compound & system & method & remark & energy barrier for polarization reversal [meV per 4-atom cell] \\
\hline
SiGeSeTe in SnS-type monolayer form, Si and Te up, Ge and Se down & fixed-lattice uniform reversal & DFT (PBEsol) & not checked against measurements & 20.15 \\